{"compound": "Co3Ga4", "space_group": "C2/m, No. 12", "method": "N12", "electronic DOS in a window of about ±0.4 eV centered on the Fermi energy [states/eV per atom]": 0.715}